First-principles data

compound & case & theory & remark & core-level C 1s binding-energy shift (relative to C bonded to H, 2 C and Ru in gaseous RuCp2) [eV] \\
\hline
amorphous Al$_{2}$O$_{3}$ surface with OH at an areal density of 7.2 nm⁻² & C atom (in a molecule with no bond to the surface; bonded to H, 2 C and Ru; one of 10 alike) of intact adsorbed RuCp2, coverage 0.90 per nm² & HSE06 ΔSCF on r2SCAN+rVV10 geometries & not checked against measurements; one small patch, and a learned potential made the glass; the surface is metastable, as it has a lower form & -0.68 \\